crystal & space group & case & theory & remark & result & lab value \\
\hline
thortveitite-type YDS & - & neutral vacant oxygen site (Va_O) (site 1 of 3), pure-element reservoirs, 33-atom supercell & MACE-MPA-0 (machine-learned potential) & - & formation energy E_f 6.31 eV & - \\
titanium(III) bromide & P-1, no. 2 & - & PBE+D3(BJ) & - & formation energy per atom -1.45 eV per atom & TiBr3 (phase not stated): formation enthalpy -548.5 kJ/mol (298 K) \\
rock-salt zirconium mononitride(001) surface & - & 9.1 Å slab & r2SCAN & - & D(E) averaged from about 0.2 eV below to about 0.2 eV above E_F 0.437 states/eV per atom & - \\
ordered Mg0.75Zn0.25O & Pm-3m, no. 221 & sulfur at the oxygen position (S_O) (next to 6 Mg), 1 out of 16 & PBEsol & doubtful: it includes the strain energy of another functional's geometry & ΔE_sub 4.86 eV & - \\
HfTiRuCu & P4mm & (110) surface, 6.6 Å film & PBEsol & - & work function 4.26 eV & - \\
epsilon-dititanium nitride(001) surface & - & 4.5 Å slab & LDA & - & D(E) averaged from about 0.2 eV below to about 0.2 eV above E_F 1.090 states/eV per atom & - \\
SnGe2Si3N8 & Pm, no. 6 & - & LDA & - & computed largest energy gap near the Fermi level 2.506 eV; computed energy separation between the highest filled and lowest empty states 2.506 eV & - \\
MnBi2Te4 & - & tin at the bismuth position (Sn_Bi) in a sheet, 12.5% Sn-doped & r2SCAN & - & total magnetization of the cell 19 μB; max. atomic spin moment m_s 4.374 μB & - \\
AlB2-type MgB2 & P6/mmm & (11-20) surface, 10.6 Å film & vdW-DF-cx & doubtful: it includes the strain energy of another functional's geometry & surface formation energy 2.99 J m-2 & - \\
LaZnSbO(100) surface & P4/nmm, no. 129 & 6.3 Å slab & PBEsol & - & surface formation energy 0.79 J m-2 & - \\
perovskite barium zirconium trisulfide(100) surface & - & 3.5 Å slab & r2SCAN & - & mean nearest-neighbour (NN) spacing 2.581 Å; geometric slab thickness excluding atomic radii 2.201 Å; shortest interatomic distance 2.414 Å & - \\
wurtzite gallium(III) nitride & - & lead at the gallium position (Pb_Ga), 1 out of 18 & LAK & - & total magnetization of the cell 0.927 μB; max. atomic spin moment m_s 0.180 μB & - \\
Ba2SrCaSn4O12 & I4/mmm, no. 139 & - & rigid-ion Morse (force field) & - & Debye temperature Θ_D from the average sound velocity 449.4 K & - \\
TiO2 & Pnma & (010) surface, 7.5 Å film & PBE+U & - & surface formation energy 0.45 J m-2 & TiO2 (rutile, P42/mnm): mean surface energy 2.2 J/m² (surface enthalpy) \\
germanium(II) sulfide & - & isolated sheet & HSE06 & - & valence band maximum below the vacuum level 5.51 eV & - \\
tetratantalum hafnium pentacarbide & C2/m, no. 12 & - & PBEsol & - & shortest interatomic distance 2.211 Å & - \\